Simulation summary

* carbon–indium neutral-atom pair in isolation, lowest-energy state found, zero impact parameter, as a function of c.m. collision energy: scalar-relativistic PBE0 (remark: not checked against measurements) distance of closest approach (at 1000 eV) 0.4215 Å, distance of closest approach (at 3000 eV) 0.2694 Å
* boron–hafnium neutral-atom pair in isolation, lowest-energy state found, zero impact parameter, as a function of c.m. collision energy: scalar-relativistic CCSD(T) (remark: not checked against measurements) distance of closest approach (at 1000 eV) 0.4118 Å, distance of closest approach (at 3000 eV) 0.2683 Å
* an isolated pair of neutral Mg and P atoms, lowest electronic state found, head-on collision, by centre-of-mass energy: scalar-relativistic LDA (remark: not checked against measurements) distance of closest approach (at 1 eV) 1.811 Å, distance of closest approach (at 3 eV) 1.680 Å, distance of closest approach (at 10 eV) 1.436 Å, distance of closest approach (at 30 eV) 1.121 Å, distance of closest approach (at 100 eV) 0.812 Å, distance of closest approach (at 300 eV) 0.595 Å
* an isolated pair of neutral Mn and Tc atoms, lowest electronic state found, head-on collision, by centre-of-mass energy: scalar-relativistic PBE0 (remark: not checked against measurements) distance of closest approach (at 1 eV) 1.770 Å, distance of closest approach (at 3 eV) 1.559 Å, distance of closest approach (at 10 eV) 1.385 Å, distance of closest approach (at 30 eV) 1.212 Å, distance of closest approach (at 100 eV) 0.995 Å, distance of closest approach (at 300 eV) 0.795 Å
* strontium–iridium neutral-atom pair in isolation, lowest-energy state found, zero impact parameter, as a function of c.m. collision energy: scalar-relativistic PBE0 (remark: not checked against measurements) distance of closest approach (at 300 eV) 0.946 Å, distance of closest approach (at 1000 eV) 0.707 Å, distance of closest approach (at 3000 eV) 0.519 Å
* strontium–mercury neutral-atom pair in isolation, lowest-energy state found, zero impact parameter, as a function of c.m. collision energy: scalar-relativistic Hartree-Fock (remark: not checked against measurements) distance of closest approach (at 1 eV) 2.898 Å, distance of closest approach (at 3 eV) 2.386 Å, distance of closest approach (at 10 eV) 1.933 Å, distance of closest approach (at 30 eV) 1.570 Å, distance of closest approach (at 100 eV) 1.234 Å, distance of closest approach (at 300 eV) 0.974 Å
* antimony–tungsten neutral-atom pair in isolation, lowest-energy state found, zero impact parameter, as a function of c.m. collision energy: scalar-relativistic LDA (remark: not checked against measurements; lacks spin-orbit coupling, which matters here) distance of closest approach (at 1 eV) 1.918 Å, distance of closest approach (at 3 eV) 1.860 Å, distance of closest approach (at 10 eV) 1.722 Å, distance of closest approach (at 30 eV) 1.521 Å, distance of closest approach (at 100 eV) 1.243 Å
* sulfur–iron neutral-atom pair in isolation, lowest-energy state found, zero impact parameter, as a function of c.m. collision energy: scalar-relativistic MP2 (remark: not checked against measurements; far from CCSD(T), as second order isn't enough) distance of closest approach (at 10 eV) 1.314 Å, distance of closest approach (at 30 eV) 1.118 Å
* carbon–krypton neutral-atom pair in isolation, lowest-energy state found, zero impact parameter, as a function of c.m. collision energy: scalar-relativistic PBE0 (remark: not checked against measurements) distance of closest approach (at 1000 eV) 0.3861 Å, distance of closest approach (at 3000 eV) 0.2378 Å
* an isolated pair of neutral As and Xe atoms, lowest electronic state found, head-on collision, by centre-of-mass energy: scalar-relativistic PBE0 (remark: not checked against measurements) distance of closest approach (at 1000 eV) 0.673 Å, distance of closest approach (at 3000 eV) 0.4736 Å
* nitrogen–copper neutral-atom pair in isolation, lowest-energy state found, zero impact parameter, as a function of c.m. collision energy: scalar-relativistic MP2 (remark: not checked against measurements) distance of closest approach (at 1000 eV) 0.3703 Å, distance of closest approach (at 3000 eV) 0.2289 Å
* carbon–osmium neutral-atom pair in isolation, lowest-energy state found, zero impact parameter, as a function of c.m. collision energy: scalar-relativistic ωB97M-V (remark: not checked against measurements) distance of closest approach (at 300 eV) 0.643 Å, distance of closest approach (at 1000 eV) 0.4426 Å, distance of closest approach (at 3000 eV) 0.2949 Å